an O vacancy near the interface of orthorhombic HfO2(100) on amorphous Al2O3, 2.1 Å into the orthorhombic HfO2 from interface 2, at a site bonded to 3 Hf by HSE06 (remark: one site in one model; a metastable level; this method missed its lab check) → transition level above valence band of orthorhombic HfO2 (0/-1) 5.38 eV, transition level below conduction band of orthorhombic HfO2 (0/-1) 0.65 eV, transition level above valence band of amorphous Al2O3 (0/-1) 4.86 eV, transition level below conduction band of amorphous Al2O3 (0/-1) 0.57 eV, transition level above valence band of orthorhombic HfO2 (-1/-2) 5.13 eV, transition level below conduction band of orthorhombic HfO2 (-1/-2) 0.90 eV
oxygen vacancy with an added fluorine atom near the interface of orthorhombic HfO2(100) deposited on amorphous SiO2, d = 0.7 Å from interface 1, in the o-HfO2 region by TASK (remark: one site in one model; the same calculation in HSE06 missed its lab check) → transition level above valence band of orthorhombic HfO2 (+1/-1) 5.44 eV